{"formula": "V2Pt3", "sg": "I4/mmm, #139", "case": "Ni_Pt defect (next to 8 Pt and 4 V), site fraction 1/15", "xc": "r2SCAN meta-GGA", "ΔE_sub [eV]": 0.64}
{"formula": "La9Co2Sn3", "sg": "P-3m1, #164", "xc": "r2SCAN meta-GGA", "electronic DOS in a window of about ±0.4 eV centered on the Fermi energy [states/eV per atom]": 0.827}
{"formula": "Fe2Pt3Ni3", "sg": "F222, #22", "case": "v_Pt⁰ defect (next to 4 Fe, 6 Ni and 2 Pt), supercell of 32 atoms", "xc": "HSEsol", "remark": "doubtful: the cells may be in different spin or electronic states, so their differences needn't come from the stated change", "electronic DOS in a window of about ±0.4 eV centered on the Fermi energy [states/eV per atom]": 0.232, "spin polarization near the Fermi level [%]": -17.49, "net spin magnetic moment per cell [μ_B]": 44.05}
{"formula": "ordered In0.75Ga0.25N", "sg": "P-4m2, #115", "case": "B_Ga defect, site fraction 1/8", "xc": "DFT (PBEsol)", "ΔE_sub [eV]": 1.12}
{"formula": "V6IrNi", "sg": "Pm-3, #200", "case": "Mn_Ni defect, site fraction 1/4", "xc": "HSE06 hybrid DFT", "electronic DOS in a window of about ±0.4 eV centered on the Fermi energy [states/eV per atom]": 0.559}
{"formula": "Ta4GaGeC2", "sg": "P-6m2, #187", "case": "vanadium replacing Ta (site 2 of 2), site fraction 1/16", "xc": "r2SCAN meta-GGA", "a [Å]": 3.169, "lattice parameter c [Å]": 12.90, "⟨d⟩ from the doped site to its 3 NNs [Å]": 2.089, "volume change per atom [%]": -0.921}
{"formula": "WSnS2Te2", "sg": "Cm", "case": "sheet, 3 layers", "xc": "rVV10", "remark": "doubtful", "energy of cleavage [J m-2]": 0.49}
{"formula": "MoNi7", "sg": "Fm-3m, #225", "case": "Pb_Mo defect, site fraction 1/4", "xc": "PBEsol+DMFT", "maximum long-time d-shell magnetic moment in the paramagnetic phase [μ_B]": 0.415, "largest instantaneous d-shell magnetic moment [μ_B]": 1.786}
{"formula": "YIrSi", "sg": "Pnma, #62", "case": "(010) surface plane, 6.3 Å thick layer", "xc": "r2SCAN meta-GGA", "mean NN distance [Å]": 2.552, "slab thickness d between the centres of the outermost atoms [Å]": 4.533, "minimum distance between any two atoms [Å]": 2.354}
{"formula": "Sn3ZnO4", "sg": "Amm2, #38", "xc": "BEEF-vdW", "remark": "doubtful: it includes the strain energy of another functional's geometry", "heat of formation [eV per atom]": -1.25}
{"formula": "Ba2MgAl2As4", "sg": "C2/m", "xc": "MACE-MPA-0 (machine-learned potential)", "atomic volume [A^3/atom]": 26.2}
{"formula": "W2Mo2NbCrC6", "sg": "Cm, #8", "xc": "r2SCAN meta-GGA", "electronic DOS in a window of about ±0.4 eV centered on the Fermi energy [states/eV per atom]": 0.332, "G_VRH [GPa]": 227.8, "Young's modulus (Voigt–Reuss–Hill average) [GPa]": 562.2, "mixing energy relative to WMoCrC3 and WMoNbC3 in the Amm2 structure [meV/atom]": 1.724, "VRH Poisson's ratio": 0.234, "polycrystalline longitudinal sound velocity [km s⁻¹]": 7.914}